DFT results

According to ωB97M-V//ωB97X-D3(BJ), the gas-phase dissociation Al(iBu)2⁺ → Al(iBu)⁺ + iBu (remark: not checked against measurements) has an E_diss at 0 K of 3.43 eV.
At the r2SCAN level, an O atom (bonded to 4 In; 3.05 Å from the defect) at an O vacancy holding one H (charge +1; as H on metal; the missing O was bonded to 3 In and 1 Zn; nearest metals In at 2.0 Å, In at 2.4 Å, In at 2.5 Å, Zn at 2.9 Å and In at 3.4 Å) in amorphous phase of In-Ga-Zn-O with 5:1:3 cation stoichiometry (remark: such values missed their lab check; a learned potential made the glass; the structure isn't a minimum in HSE06) shows an electric quadrupole coupling constant C_Q of the O-17 nucleus of 3.20 MHz and a η (EFG) of 0.86.